Calculated properties

Compound	Space group	Theory	Nearest-neighbour H–O distance [Å]	Nearest-neighbour C–H distance [Å]	Nearest-neighbour C–O distance [Å]	Nearest-neighbour C–F distance [Å]	Nearest-neighbour C–N distance [Å]	Nearest-neighbour C–C distance [Å]
C12H9ClFNO3	P-1	r²SCAN+rVV10	1.02	1.08	1.22	1.33	1.34	1.37